## cubic V2WFe in No. 225, point defect Mn_V, on 1 of 16 sublattice sites
PBEsol results
substitution energy E_sub: 0.69 eV

## Cr3Si-type V3Ni, point defect Bi_Ni, on 1 of 8 sublattice sites
PBEsol results
substitution energy E_sub: 2.23 eV

## Mg2GaSbN4 in Pmn21, Pb substituting for Ga, 1 in 4
r²SCAN results
substitution energy E_sub: 3.72 eV

## monoclinic Ru5Rh2Al7 in No. 10, point defect Cu_Ru (site 2 of 3), on 1 of 10 sublattice sites
BEEF-vdW results
substitution energy E_sub: 0.28 eV

## Sr2PdCuAs2 in P-6m2, Ba substituting for Sr, 1 in 8
HSE06 results
substitution energy E_sub: 0.13 eV

## monoclinic Zn3Mo2O9 in No. 11, point defect S_O (site 5 of 7), on 1 of 36 sublattice sites
HSE06 results
substitution energy E_sub: 2.58 eV

## rock-salt lead telluride in No. 225, point defect Ni_Pb, on 1 of 16 sublattice sites
r²SCAN+rVV10 results
substitution energy E_sub: 2.01 eV

## orthorhombic Sr2AuCu3Sn4 in No. 21, point defect Ca_Sr, on 1 of 6 sublattice sites
SevenNet-l3i5 (machine-learned potential) results
substitution energy E_sub: 0.22 eV

## trigonal FrKAg2Te2 in No. 164, point defect S_Te, on 1 of 8 sublattice sites
PBEsol results
substitution energy E_sub: 0.05 eV

## CdZn3Te4 in P-4m2, Cl substituting for Te (next to 2 Cd and 2 Zn), 1 in 16
r²SCAN+rVV10+SOC results
substitution energy E_sub: 0.56 eV

## rhombohedral Sc3TlB in No. 166, point defect C_B, on 1 of 7 sublattice sites
SOGGA results
remark: doubtful: it includes the strain energy of another functional's geometry
substitution energy E_sub: -1.43 eV

## rhombohedral Nb2V3Al in No. 166, point defect W_V, on 1 of 12 sublattice sites
r²SCAN results
substitution energy E_sub: 0.01 eV

## lithium niobite (LiNbO2), point defect Ga_Nb, on 1 of 8 sublattice sites
PBEsol results
substitution energy E_sub: 4.83 eV

## rhombohedral Sr2FeAuO6 in No. 148, point defect La_Sr, on 1 of 6 sublattice sites
PBEsol results
remark: not the ground state; doubtful: the cell isn't fully relaxed
substitution energy E_sub: -2.67 eV

## Ca2BeN2 in I4/mmm, C substituting for N, 1 in 10
HSE06 results
remark: doubtful: it includes the strain energy of another functional's geometry
substitution energy E_sub: 4.18 eV

## A15 V3Pt, point defect Pb_V, on 1 of 24 sublattice sites
r²SCAN+SOC results
substitution energy E_sub: 2.28 eV